Computed values

We ran HSE06+D3(BJ) on K₂ThBr₆ (P3̄1m) and found that its electron effective mass is 1.55 m₀. We ran PBEsol on LiZrRhPb (F4̄3m) and found that its electron effective mass is 2.68 m₀. We ran TASK on RaP₂O₆ (P3̄1m) and found that its electron effective mass is 0.55 m₀. When YTlSnI₆ (P312) is calculated with HSE06, the electron effective mass is 0.84 m₀. When YInCu₂O₄ (R3̄m) (1/1 superlattice) is calculated with LDA+U, the electron effective mass is 0.44 m₀. We ran r²SCAN on MgSeO (P2₁3) (remark: doubtful) and found that its electron effective mass is 1.18 m₀. We ran PBEsol on Cu₂ZnCl₄ (P4̄2m) and found that its electron effective mass is 0.32 m₀. When MgBeSn₂As₄ (I4̄) is calculated with rSCAN (remark: doubtful), the electron effective mass is 0.09 m₀.